Calculations on BiInO4 in P2/c (at 300 kelvin) with DFT-r2SCAN yield an a-axis phonon thermal conductivity κph of 12 W/(m K), a LTC along the b-axis of 9.2 W/(m K) and a lattice thermal conductivity along the c axis of 13 W/(m K).